DFT results

transition-state theory on rev-vdW-DF2//r2SCAN+rVV10 predicts that the reaction Hf-N-H* + SiH2I2 → Hf-N-SiH2I* + HI (next cycle's ligand exchange; following N-H* + HfCl4 → N-HfCl3* + HCl and then N-HfCl3* + NH3 → N-HfCl2(NH2)* + HCl and then N-HfCl2(NH2)* + NH3 → N-HfCl(NH2)2* + HCl and then N-HfCl(NH2)2* + NH3 → N-Hf(NH2)3* + HCl; the grafted Hf is bonded to one N and two NH2 of the surface) on β-Si3N4(0001) with 6.0 surface NH2 and 6.0 surface NH species per square nanometre (1.50 nm² supercell) (remark: r2SCAN+rVV10 missed its lab check on barriers; a higher saddle may lie on the way) has a log10(rate/s⁻¹) per free site from the gas at 1 Torr, 400 °C of 1.8, a log10(k/s⁻¹) from the adsorbed state at 100 °C of -6.9, a log10(k/s⁻¹) from the adsorbed state at 200 °C of -2.7, a log10(k/s⁻¹) from the adsorbed state at 300 °C of 0.0 and a log10(k/s⁻¹) from the adsorbed state at 400 °C of 1.9.

ωB97M-V/SMD//B3LYP-D4 gives the reaction of HCl with GeCl2(OH)–OGeH3 (model compound for GeO2) that cleaves the Ge–O linkage in aqueous solution (3 more waters included explicitly, 1 mol dm⁻³ etchant with its components already associated, proceeds associatively) (remark: this method missed its lab check) a ΔE_elec of the reactant complex vs. separated reactants of -45.6 kJ mol⁻¹, an electronic energy ΔE of the first TS (formation of the germanium-chlorine bond) with the isolated reactants as zero of -37.2 kJ mol⁻¹, an electronic energy of adduct IM1 with respect to the separated reactants of -38.3 kJ mol⁻¹, an electronic energy ΔE of the second TS (transfer of H) measured from the separated reactants of -22.3 kJ mol⁻¹, an electronic energy of the second reaction intermediate (adduct) measured from the reactants at infinite separation of -31.7 kJ mol⁻¹ and an electronic energy of TS3 (Ge-O bond cleavage) relative to the separated reactants of -18.6 kJ mol⁻¹.

PBEsol on r2SCAN geometries gives vacancy-mediated Au diffusion in tungsten silicide in I4/mmm, No. 139 (substitutional on the W site, paired with V_W) (remark: not checked against measurements; an upper bound; activation energies built on it missed their lab check) a migration barrier within the (001) plane of 6.79 eV, an upper bound on the barrier to 3D long-range migration, Em of 7.86 eV and a peak energy of the highest impurity–vacancy exchange step, measured from the most strongly bound impurity–vacancy pair of 2.23 eV.

r²SCAN gives Sn-doped m-ZrO2 (space group P21/c), 6.25 cat.% Sn, with uncompensated O vacancies at 3.12% of O sites (unstressed, disorder represented by a single Zr30Sn2O62 quasirandom cell) (remark: not checked against measurements) a shortest edge length of the pseudo-cubic unit cell of 5.124 Å, a second-longest pseudocubic lattice parameter of 5.239 Å and a longest edge of the pseudocubic cell of 5.326 Å.

r²SCAN predicts that an In atom (bonded to 5 O; to 6 O without the defect; 2.52 Å from the defect) at an O vacancy holding one H (charge +1; as H on metal; the missing O was bonded to 1 In, 1 Ga and 1 Zn; nearest metals Ga at 2.0 Å, Zn at 2.0 Å, In at 2.5 Å, Zn at 3.2 Å and In at 3.4 Å) in amorphous InGaZnO4 (remark: such values missed their lab check, which had only other elements; a learned potential made the glass) has a ¹¹⁵In quadrupole coupling C_Q (eQV_zz/h) of -155 MHz and an EFG tensor asymmetry of 0.43.

transition-state theory on r2SCAN-D4//PBE0-D3(BJ) predicts that the gas-phase reaction PH2(NEtMe) → PH3 + MeN=CHMe (remark: not checked against measurements) has a log10 k_uni (s⁻¹) in the high-pressure limit at 200 °C of -21.0, a log10 k_uni (s⁻¹) in the high-pressure limit at 300 °C of -15.0 and a log10 k_uni (s⁻¹) in the high-pressure limit at 400 °C of -10.8.

r2SCAN+rVV10 gives wurtzite GaN doped with 33.3% Y on the cation sites ((0001) film, -2% epitaxial strain, one Ga32Y16N48 SQS supercell, single-domain state) a clamped-ion contribution to the piezoelectric constant e33 of -0.91 C m⁻², an ionic contribution to the piezoelectric coefficient e33 of 2.24 C m⁻² and a clamped-ion elastic stiffness C33 of 354 GPa.

r²SCAN predicts that Ga-site-doped GaAs (F-43m) with 8.1×10²⁰ Si atoms per cm³ (3.7% of that sublattice) (neutral dopants in a periodic supercell, undoped r2SCAN lattice parameters, without SOC) (remark: not checked against measurements) has a position of the L conduction-band minimum relative to Ec before doping of 0.410 eV and a doping-induced shift of the L valley relative to the conduction band edge of 0.004 eV.

PBE0-D3(BJ)//ωB97X-D3(BJ) predicts that gaseous Al(hfac) (name: (hexafluoroacetylacetonato)aluminium) (remark: not checked against measurements) has a first vertical ionization energy of 8.28 eV, an adiabatic ionisation energy of 7.68 eV, a vertical electron affinity (VEA) of 1.79 eV, an AEA of 2.34 eV and an anion vertical detachment energy of 2.85 eV.

scalar-relativistic MP2 predicts that the C + Nb system (two neutral atoms in free space) (head-on impact, CM-frame energies, lowest electronic state obtained) (remark: not checked against measurements) has a r_min(E = 1000 eV) of 0.3989 Å and a r_min(E = 3000 eV) of 0.2542 Å.

RPBE on rescaled r2SCAN geometries gives an unsupported 3.1-nm-thick nanosheet with (111) faces, made of copper in Fm-3m, No. 225 (15 atomic planes, ordered array of 9 H adatoms per nm² on the upper surface, at 300 K, current flow in the [1-21] direction) (remark: not checked against measurements) a ballistic conductance per unit width G/W of 35.5 G₀/nm, an area-normalized ballistic conductance of 0.864 ×10¹⁵ S/m², a ballistic conductance per unit area relative to bulk of 0.806, a σ/σ_bulk in the constant relaxation time approximation with τ = τ_bulk of 0.607 and a ballistic conductance normalised by that of the bare film for the same transport direction of 0.839.

RPBE gives chlorine displaced off-center from the zirconium lattice site in zirconium trialuminide in I4/mmm, No. 139 (Al3Zr-type structure) (remark: not checked against measurements) a ΔEf relative to the most stable Cl site (Al-rich limit set by E_f = 0 for a native defect) of 0.00 eV, a ΔEf relative to the most stable Cl site (Zr-rich limit set by E_f = 0 for a native defect) of 1.22 eV and a formation energy relative to the most stable Cl site, at the midpoint of the chemical potential range of 0.00 eV.

RPBE gives S at the asymmetric grain boundary (Σ75, 52.2°, (3 -4 0)/(2 -11 10)) in face-centered cubic Rh (lowest arrangement found, 3.69 solute atoms per nm²) (remark: not checked against measurements) an E_seg relative to the most stable site in bulk Rh, averaged per solute atom (negative if bound) of -2.06 eV.

r²SCAN gives Al migration along the N-terminated Cu(111)/TiN(111) coincidence interface (4:3 heterointerface supercell, azimuthal angle 30°, misfit strain of -2.4% and -2.4% accommodated in TiN) (remark: this method missed its lab check; an idealized interface) a Q along [-101] (formation + migration) of 0.94 eV, a Q along [1-21] (formation + migration) of 0.94 eV, a change in diffusion activation energy from bulk to boundary (direction of lowest activation energy) of -0.94 eV and an activation energy in the easiest direction minus the bulk value, plus the segregation energy of -1.44 eV.

r²SCAN gives a Zn atom (with a share of the trapped electrons; neighbours O at 1.93 and 2.03 Å; nearest metal Zn at 2.42 Å; 1.53 Å from the defect) at an O vacancy (charge 0; the missing O was bonded to 1 In and 3 Zn; nearest metals Zn at 1.5 Å, Zn at 1.7 Å, Zn at 1.8 Å, In at 2.3 Å and Zn at 3.3 Å) in amorphous phase of In-Ga-Zn-O with 1:1:4 cation stoichiometry (remark: a learned potential made the glass) a ns(defect) − ns(no defect) within the same atom's sphere of 0.15.

one-shot HSE06 on r2SCAN+rVV10 orbitals and geometries predicts that a vacuum-separated HfO2 (-101) slab containing 8 cation layers and constructed from the monoclinic structure (space group P21/c) (adsorbate density 2 H2O/35 Å² on each face) (remark: not checked against measurements) has an energy with respect to the bulk monoclinic (P21/c) phase and isolated H2O at 0 K of 36.3 meV per cation.